Crystal & Space group & System & Functional & Remark & Surface energy [J/m²] \\
\hline
Ba2Pt2Al & R-3m & (10-10) surface, 3.8 Å film & PET-OMat-S (machine-learned potential) & doubtful: the cells may differ in a second way, such as a distortion that only some of them made, so their differences needn't come from the stated change & 0.4 \\
ScZrTiAl & P4/nmm & (100) surface, 6.2 Å film & MS1 & doubtful: it includes the strain energy of another functional's geometry & 1.6 \\
monoclinic Al-Cu compound Al2Cu & P21/m & (010)-oriented surface, 8.4 Å film & r²SCAN+D4 & - & 1.3 \\
monoclinic zinc molybdenum oxide (ZnMoO4) & P2/c & (001)-oriented surface, 7.3 Å film & HSEsol & doubtful: it includes the strain energy of another functional's geometry & 1.1 \\
tetragonal ytterbium nickel silicide (YbNi2Si2) & I4/mmm & (100)-oriented surface, 5.8 Å film & SevenNet-l3i5 (machine-learned potential) & - & 1.3 \\
tetragonal potassium silver vanadium oxide (KAg2VO4) & I-42m & (100)-oriented surface, 14.5 Å film & LDA & doubtful: it includes the strain energy of another functional's geometry & 0.5 \\
monoclinic AuAsTe4 & C2/m & (010)-oriented surface, 8.4 Å film & BLYP & doubtful: it includes the strain energy of another functional's geometry & 0.2 \\
tetragonal Co-Pt compound CoPt2 & I41/amd & (001)-oriented surface, 5.7 Å film & MACE-MPA-0 (machine-learned potential) & - & 2.3 \\
trigonal potassium cadmium bismuth chloride (KCdBiCl6) & P312 & (11-20)-oriented surface, 13.8 Å film & AM05 & doubtful: it includes the strain energy of another functional's geometry & 0.2 \\
WGe2 & Pnma & (100) surface, 12.7 Å film & PET-OMat-S (machine-learned potential) & - & 1.5 \\
Zr3PtPd2Zn3 & P-62m & (10-10) surface, 6.2 Å film & r2SCAN & - & 1.9 \\
rhombohedral sodium zirconium sulfide (NaZrS2) & R-3m & (11-20)-oriented surface, 5.4 Å film & r2SCAN & - & 0.8 \\
orthorhombic Cu2SiS3 & Fdd2 & (010)-oriented surface, 16.5 Å film & LDA & doubtful: it includes the strain energy of another functional's geometry & 0.6 \\
trigonal Pb3SSe2 & P-3m1 & (11-20)-oriented surface, 8.5 Å film & LAK & doubtful: it includes the strain energy of another functional's geometry & 0.2 \\
Ti4Fe2As3 & Amm2 & (010) surface, 22.1 Å film & r²SCAN+rVV10 & doubtful: it includes the strain energy of another functional's geometry & 2.0 \\
ScGeO & P4/nmm & (100) surface, 7.4 Å film & r2SCAN & - & 1.2 \\
orthorhombic europium iron oxide (EuFeO3) & Pnma & (100)-oriented surface, 8.0 Å film & PBEsol & not the ground state & 1.1 \\
cubic magnesium platinum palladium germanide (MgPtPdGe) & F-43m & (110)-oriented surface, 4.4 Å film & PET-OMAD-S (machine-learned potential) & - & 0.7 \\
rhombohedral Y-Pd-Zn-Al compound Y4PdZn2Al & R-3m & (10-10)-oriented surface, 5.7 Å film & PET-OMat-S (machine-learned potential) & - & 1.1 \\
orthorhombic palladium nickel telluride (PdNiTe) & Pnma & (010)-oriented surface, 9.4 Å film & LDA & doubtful: it includes the strain energy of another functional's geometry & 1.2 \\
Cs2Al2P2S & C2/m & (010) surface, 5.9 Å film & HSE06 & - & 0.4 \\
orthorhombic strontium gold silver germanide (SrAu2AgGe) & Imm2 & (100)-oriented surface, 8.8 Å film & HSE06 & doubtful: it includes the strain energy of another functional's geometry & 0.8 \\
orthorhombic Zr-Ag-Al compound ZrAgAl & Cmcm & (100)-oriented surface, 9.3 Å film & PET-OMAD-S (machine-learned potential) & - & 1.6 \\
Al4Si & I4/m & (101) surface, 13.5 Å film & PET-MAD-S 1.6 (machine-learned potential) & - & 1.0 \\
orthorhombic ordered Mg0.4Cd0.6S0.2Te0.8 & Imm2 & (100)-oriented surface, 6.7 Å film & SevenNet-0 (machine-learned potential) & - & 0.3 \\
monoclinic manganese zirconium sulfide (MnZrS3) & P21/m & (001)-oriented surface, 14.4 Å film & r2SCAN & - & 0.5 \\
tetragonal ordered PbS0.8Se0.2 & I4/m & (001)-oriented surface, 11.9 Å film & SCAN+rVV10 & doubtful: it includes the strain energy of another functional's geometry & 0.3 \\
orthorhombic gallium aluminum arsenide (GaAl2As3) & Pmn21 & (100)-oriented surface, 8.0 Å film & LDA & doubtful: it includes the strain energy of another functional's geometry & 0.9 \\
trigonal rubidium plutonium chloride (Rb2PuCl6) & P-3m1 & (10-10)-oriented surface, 12.5 Å film & PBEsol+U & doubtful: it includes the strain energy of another functional's geometry & 0.1 \\
HfTa4Ir5 & P4/mmm & (110) surface, 4.1 Å film & PET-OMat-S (machine-learned potential) & - & 2.5 \\
hexagonal uranium cobalt silicide (U2Co3Si) & P63/mmc & (10-10)-oriented surface, 8.7 Å film & PET-OMat-S (machine-learned potential) & - & 1.9 \\
orthorhombic Zr-In compound Zr5In3 & Fmmm & (110)-oriented surface, 5.1 Å film & PET-OMAD-S (machine-learned potential) & doubtful & 1.4 \\